DFT results

Calculations on NbMoS4 in P-6m2 (+0.75% uniaxial strain along [11-20]) with GFN1-xTB (tight binding) yield a D(E) averaged from about 0.2 eV below to about 0.2 eV above EF of 0.748 states/eV per atom, a ΔE vs. the undeformed cell of 0.398 meV atom⁻¹ and a stress along the uniaxial loading direction (positive for tension) of 0.858 GPa. With DFT (LDA), we obtain for hexagonal gallium(II) sulfide in P63/mmc (initialized in the wurtzite phase) a D(E) averaged from about 0.2 eV below to about 0.2 eV above EF of 0.377 states/eV per atom and a mean carrier speed at the Fermi energy of 6.621 10⁵ m/s. Calculations on Ni3Au in R-3m (+2.25% shear strain between [1-100] and [11-20]) with DFT-PBEsol yield a D(E) averaged from about 0.2 eV below to about 0.2 eV above EF of 1.502 states/eV per atom, a mean carrier speed at the Fermi energy of 2.308 10⁵ m/s, a spin polarization near the Fermi level of -75.44 %, a largest atomic spin magnetic moment of 0.665 Bohr magnetons, a ΔE vs. the undeformed cell of 1.460 meV atom⁻¹ and a shear stress of 1.682 GPa. Calculations on orthorhombic CaMnBiBr in Pmm2 with DFT-PBEsol (remark: not the ground state; doubtful) yield a D(E) averaged from about 0.2 eV below to about 0.2 eV above EF of 0.264 states/eV per atom and a spin polarization near the Fermi level of -54.01 %. Calculations on hexagonal Li4CuAsF3 in P6/mmm (under uniaxial strain of +2.25% in the [0001] direction) with DFT-PBE yield a D(E) averaged from about 0.2 eV below to about 0.2 eV above EF of 0.459 states/eV per atom. Calculations on tetragonal GaAl2 in I4/mmm (under uniaxial strain of +0.8% in the [100] direction) with DFT-PBE (remark: doubtful: the k-mesh, or the interpolation on it, may be too coarse) yield a D(E) averaged from about 0.2 eV below to about 0.2 eV above EF of 0.348 states/eV per atom and a mean carrier speed at the Fermi energy of 13.30 10⁵ m/s. Calculations on hcp Ru in P63/mmc with PW91 yield a D(E) averaged from about 0.2 eV below to about 0.2 eV above EF of 0.818 states/eV per atom and a mean carrier speed at the Fermi energy of 6.705 10⁵ m/s. With DFT (LDA), we obtain for trigonal MnHgSeTe in P3m1 (remark: not the ground state) a D(E) averaged from about 0.2 eV below to about 0.2 eV above EF of 0.363 states/eV per atom, a mean carrier speed at the Fermi energy of 2.062 10⁵ m/s, a spin polarization near the Fermi level of -49.62 % and a largest atomic spin magnetic moment of 4.019 Bohr magnetons. Calculations on Hf3Zr3N4 in C2/m with DFT-PBEsol yield a D(E) averaged from about 0.2 eV below to about 0.2 eV above EF of 0.423 states/eV per atom. With DFT-PBEsol, we obtain for tetragonal LaPd2Ge2 in I4/mmm a D(E) averaged from about 0.2 eV below to about 0.2 eV above EF of 0.561 states/eV per atom. With DFT-PBE, we obtain for orthorhombic CoNiSi2 in Pmn21 ((100) in-plane biaxial strain of -0.5%) a D(E) averaged from about 0.2 eV below to about 0.2 eV above EF of 0.350 states/eV per atom, a ΔE vs. the undeformed cell of 0.123 meV atom⁻¹ and an average of the two in-plane principal stresses (tension taken as positive) of -0.550 GPa. Calculations on rock salt zirconium monocarbide in Fm-3m with DFT (LDA) yield a D(E) averaged from about 0.2 eV below to about 0.2 eV above EF of 0.156 states/eV per atom, a mean carrier speed at the Fermi energy of 5.571 10⁵ m/s, a directionally averaged bare plasma frequency of 3.150 eV and a direction-averaged resistivity scaling figure of merit (ρ0λ) of 31.53 10⁻¹⁶ Ω m². With revPBE, we obtain for orthorhombic PtCo2Si6 in Immm a D(E) averaged from about 0.2 eV below to about 0.2 eV above EF of 0.295 states/eV per atom. Calculations on hexagonal ZrMoTe4 in P-6m2 with DFT-PBEsol yield a D(E) averaged from about 0.2 eV below to about 0.2 eV above EF of 0.336 states/eV per atom. Calculations on monoclinic TaWMo6 in Pm with DFT-PBE yield a D(E) averaged from about 0.2 eV below to about 0.2 eV above EF of 0.555 states/eV per atom. With PBE+SOC, we obtain for GaAl in Cmmm (remark: doubtful: the k-mesh, or the interpolation on it, may be too coarse) a D(E) averaged from about 0.2 eV below to about 0.2 eV above EF of 0.408 states/eV per atom and a mean carrier speed at the Fermi energy of 14.55 10⁵ m/s. Calculations on A15 Nb3Al in Pm-3n (+1% uniaxial strain along [110], other dimensions held) with DFT-PBE (remark: doubtful: the cells may differ in a second way, such as a distortion that only some of them made, so their differences needn't come from the stated change) yield a D(E) averaged from about 0.2 eV below to about 0.2 eV above EF of 1.483 states/eV per atom, a ΔE vs. the undeformed cell of -0.985 meV atom⁻¹ and a stress along the uniaxial loading direction (positive for tension) of 1.177 GPa. Calculations on half-Heusler NiMnSb in F-43m (at 20 gigapascals) with DFT (r2SCAN) yield a D(E) averaged from about 0.2 eV below to about 0.2 eV above EF of 0.189 states/eV per atom, a mean carrier speed at the Fermi energy of 10.12 10⁵ m/s, a spin polarization near the Fermi level of 99.63 % and a largest atomic spin magnetic moment of 3.717 Bohr magnetons. Measurements on NiMnSb (half-Heusler, F-43m) at ambient pressure find an ordered moment of 3.85 μB (for Mn, spin moment only, XMCD sum rules). Calculations on In4C2Ge in R3m with rev-vdW-DF2 yield a D(E) averaged from about 0.2 eV below to about 0.2 eV above EF of 0.319 states/eV per atom. With DFT-PBEsol, we obtain for a 2D form of TaWS2Se2 a D(E) averaged from about 0.2 eV below to about 0.2 eV above EF of 0.480 states/eV per atom. With DFT-PBE, we obtain for Ta2GeSn in P-6m2 a D(E) averaged from about 0.2 eV below to about 0.2 eV above EF of 0.953 states/eV per atom. With DFT-PBE, we obtain for orthorhombic WNb6 in Fmmm (under uniaxial strain of +1.2% in the [100] direction) a D(E) averaged from about 0.2 eV below to about 0.2 eV above EF of 1.140 states/eV per atom. Calculations on orthorhombic ZrIrSi2 in Pmn21 with DFT-PBE yield a D(E) averaged from about 0.2 eV below to about 0.2 eV above EF of 0.419 states/eV per atom. Calculations on monoclinic ordered PbGe0.5Si2.5 in Cm (with the lattice vectors of Sn2GeSi5) with DFT-PBE (remark: doubtful) yield a D(E) averaged from about 0.2 eV below to about 0.2 eV above EF of 0.085 states/eV per atom.